Simulation summary

formula; symmetry; case; theory; remark; Seebeck coefficient at room temperature and a carrier concentration of 1e+18 cm⁻³ [μV K⁻¹]; Seebeck coefficient at room temperature and a carrier concentration of 1e+19 cm⁻³ [μV K⁻¹]; Seebeck coefficient at room temperature and a carrier concentration of 1e+20 cm⁻³ [μV K⁻¹]; Seebeck coefficient at room temperature and a carrier concentration of 1e+21 cm⁻³ [μV K⁻¹]
In2Ca; P6_3/mmc, no. 194; CB electrons; r²SCAN+SOC; The undoped crystal's own electrons and holes change the coefficient by 10 μV/K or more up to 10²¹ per cm³ at 300 K, up to 10²¹ at 600 K and up to 10²¹ at 900 K, and the second set's often at heavier doping and lower temperature too. Those values hang on the overlap, and on giving electrons and holes the same relaxation time. r2SCAN can close a real gap. HSE06 gives these bands no gap; -14; -14; -16; -22